compound  system  theory  remark  mean harmonic wavenumber weighted by IR intensity [cm^-1]
Si(110) covered with hydrogen except at the reacting site  band of the bend of SiH bonded to three Si (4 modes per cell) at the reacting site after the step SiH2Cl2(g) → SiH2Cl* + Cl* (at two bonded surface atoms (bare Si and bare Si)), A_cell = 1.3 nm²  GGA-PBEsol  the product may have lower forms  596